Simulation summary

Q: What does HISS give for threefold-coordinated Si atom bonded to two Si and one O, close to the Al2O3/Si(001) interface (0.6 Å into the Si from interface 1, the upper (001) face of Si against Al2O3, total charge 0, reaction: among the atoms of Si-H + HCl, a step that breaks Si-H and O-H and forms Si-Cl, Al-O and H-H) (remark: one path at one site in one model; not checked against measurements)?
A: The E_rel of the initial state (ref. charge-neutral passivated site alone and free HCl) is 0.06 eV.

Q: What does RPBE give for a near-interface C dangling bond with three Si neighbours in SiO2 on the polar 4H-SiC surfaces (0.8 Å into the 4H-SiC from interface 2, the C face, (000-1), of 4H-SiC against SiO2, total charge 0, reaction: C-H + HCl → C-Cl + H2) (remark: one path at one site in one model; an end point may not be fully relaxed; the reactants have a lower arrangement; not checked against measurements)?
A: The E_rel of the initial state (ref. charge-neutral passivated site alone and free HCl) is 1.43 eV.